Calculated properties

Crystal & Symmetry & Method & Remark & ΔE_mix vs. P4/mmm CoPt4Zn and P4/mmm CoPt4Cd [meV/atom] \\
\hline
ordered CoPt4Zn0.5Cd0.5 & I4/mmm & AM05 & doubtful: it includes the strain energy of another functional's geometry & 14.08 \\